Simulation summary

LiFeCoAs2 (Pmmn) | the learned potential PET-OMATPES, at its own relaxed structure and not DFT's | volume in a learned potential, at its own relaxed structure 15.81 Å³ per atom | formation energy in a learned potential, at its own relaxed structures -0.265 eV per atom | energy above rivals in a learned potential, at its own relaxed structures 141 meV per atom
CaGaAlSe4 (I-4) | HSE | formation energy -1.22 eV per atom
Cs3GaTe3 (P-62m, hexagonal) | r²SCAN | theoretical least direct gap 2.36 eV
IrSBr (P-3, trigonal) | HSE | theoretical band gap 2.13 eV
CoPO4 (Cc, monoclinic) | r²SCAN+U | volume 15.5 Å³ per atom
Ag2In2GeS6 (Cc, monoclinic) | r²SCAN+rVV10 | formation energy -0.52 eV per atom
ZnAl2Se4 (Fd-3m) | r²SCAN | bulk modulus 76 GPa [experiment: ZnAl2Se4 (defect chalcopyrite, I-4): bulk modulus = 43.7 GPa (second-order Birch-Murnaghan fit, high-pressure X-ray diffraction)]
Co2WCl7 (P2/c, monoclinic) | r²SCAN+U+rVV10 | formation energy -1.01 eV per atom
SrCaSi (Pnma, orthorhombic) | diffusion Monte Carlo on cohesion (with LDA's fixed nodes, against r²SCAN+rVV10) | correction by diffusion Monte Carlo to the cohesive energy -0.34 eV per atom
ScVFeSi2 (C2/m, monoclinic) | r²SCAN | density 4.69 g/cm³ | energy above competing phases 159 meV/atom | cohesive energy 5.04 eV/atom | states at Fermi level 0.57 per eV per atom
Cs2NiVCl6 (Fm-3m, cubic) | r²SCAN+rVV10 | theoretical band gap 0.08 eV
Rb2TlVO4 (Imm2) | r²SCAN | formation energy -2.14 eV per atom